Simulation summary

compound	symmetry	case	theory	result
GaNb$_4$C$_2$P	#187	at p = 4.5 GPa	DFT-PBEsol	R(589 nm) 50.24 %; 589 nm refractive index 3.899; imaginary part of the refractive index at 589 nm 2.709; 193 nm refractive index 2.240; imaginary part of the refractive index at 193 nm 2.465
NbRu2Ni3Al4	P4mm	-	DFT-r2SCAN	R(589 nm) 47.53 %; 589 nm refractive index 3.037; imaginary part of the refractive index at 589 nm 2.618; 193 nm refractive index 1.697; imaginary part of the refractive index at 193 nm 2.252
NiPdTi$_2$Si$_4$	#6	constrained to the Hf$_2$PdNiSi$_4$ lattice	DFT-PBEsol	R(589 nm) 54.03 %; 589 nm refractive index 3.564; imaginary part of the refractive index at 589 nm 3.191; 193 nm refractive index 1.313; imaginary part of the refractive index at 193 nm 2.542
In$_3$B$_3$PSb$_5$	#25	-	DFT-r2SCAN	R(589 nm) 69.37 %; 589 nm refractive index 3.505; imaginary part of the refractive index at 589 nm 5.047; imaginary part of the refractive index at 193 nm 2.368
RhZrHf$_4$	#123	uniaxial [001] strain of +1%	r2SCAN-L	R(589 nm) 52.59 %; 589 nm refractive index 3.213; imaginary part of the refractive index at 589 nm 3.059; 193 nm refractive index 1.285; imaginary part of the refractive index at 193 nm 2.230
Hg$_3$BeSeTe$_3$	#38	-	PBEsol+D3(BJ)	R(589 nm) 37.49 %; 589 nm refractive index 3.414; imaginary part of the refractive index at 589 nm 1.538; 193 nm refractive index 1.474; imaginary part of the refractive index at 193 nm 2.167
tetragonal Mo$_2$N	-	uniaxially strained by +2.4% along [110], zero transverse strain	DFT-r2SCAN	R(589 nm) 57.91 %; 589 nm refractive index 4.303; imaginary part of the refractive index at 589 nm 3.574; 193 nm refractive index 1.493; imaginary part of the refractive index at 193 nm 2.479
Cu$_2$AuAsSe$_4$	#111	-	DFT (LDA)	R(589 nm) 49.44 %; 589 nm refractive index 2.942; imaginary part of the refractive index at 589 nm 2.781; 193 nm refractive index 1.643; imaginary part of the refractive index at 193 nm 2.129